Simulation summary

According to r2SCAN meta-GGA, K8 Tl11 (#167) has a nearest-neighbour Tl–Tl distance of 3.08 angstrom and a shortest K–Tl bond length of 3.56 angstrom.

According to r2SCAN meta-GGA, Ca1 Mg4 Si2 (#136) has a shortest Mg–Si bond length of 2.74 angstrom and a shortest Ca–Si bond length of 3.26 angstrom.

At the r2SCAN+rVV10 level, Br5 Cu1 Sr1 Tl2 (#36) shows a shortest Cu–Br bond length of 2.41 angstrom, a shortest Sr–Br bond length of 3.01 angstrom and a shortest Tl–Br bond length of 3.24 angstrom.

At the r2SCAN+rVV10 level, C26H30Cu2N4O10 (#2) shows a shortest N–H bond length of 1.02 angstrom, a shortest H–C bond length of 1.08 angstrom, a shortest C–O bond length of 1.23 angstrom, a shortest N–C bond length of 1.33 angstrom, a nearest-neighbour C–C distance of 1.39 angstrom and a shortest Cu–O bond length of 1.96 angstrom.

According to r2SCAN+rVV10, Pa1 Sc3 Te8 Tl4 (#166) has a shortest Sc–Te bond length of 2.96 angstrom, a shortest Pa–Te bond length of 3.08 angstrom and a shortest Tl–Te bond length of 3.34 angstrom.

According to r2SCAN meta-GGA, ordered CaGa0.5Al1.5 (#166) has a nearest-neighbour Al–Al distance of 2.79 angstrom, a shortest Ga–Al bond length of 2.82 angstrom and a shortest Ca–Ga bond length of 3.28 angstrom.

At the r2SCAN+rVV10 level, Ac1 Lu1 Se2 (#166) shows a shortest Lu–Se bond length of 2.80 angstrom and a shortest Ac–Se bond length of 3.19 angstrom.

According to r2SCAN+rVV10, NpIBr3 (Pmma) has a shortest Np–Br bond length of 2.65 angstrom and a shortest Np–I bond length of 2.89 angstrom.

According to r2SCAN meta-GGA, Ir1 O4 Rb4 (#87) has a shortest Ir–O bond length of 1.92 angstrom and a shortest Rb–O bond length of 2.72 angstrom.

At the r2SCAN meta-GGA level, Ir2 Sr1 Zn1 (#166) shows a shortest Ir–Zn bond length of 2.55 angstrom and a shortest Sr–Ir bond length of 2.88 angstrom.

According to r2SCAN meta-GGA, α-Li4Zn(PO4)2 has a shortest P–O bond length of 1.53 angstrom, a shortest Li–O bond length of 1.92 angstrom and a shortest Zn–O bond length of 1.94 angstrom.

At the r2SCAN meta-GGA level, Hf1 Zn3 (#63) shows a nearest-neighbour Zn–Zn distance of 2.61 angstrom and a shortest Hf–Zn bond length of 2.79 angstrom.

At the r2SCAN meta-GGA level, Ir2 Si3 (#194) shows a shortest Ir–Si bond length of 2.39 angstrom.

At the r2SCAN meta-GGA level, Na2Cu3O4 (C2/m) shows a shortest Cu–O bond length of 1.95 angstrom and a shortest Na–O bond length of 2.30 angstrom.

According to r2SCAN meta-GGA, ordered Cs0.25K0.75Au (#166) has a shortest K–Au bond length of 3.34 angstrom and a shortest Cs–Au bond length of 3.55 angstrom.

At the r2SCAN meta-GGA level, La2 O13 P4 (#15) shows a shortest P–O bond length of 1.48 angstrom and a shortest La–O bond length of 2.35 angstrom.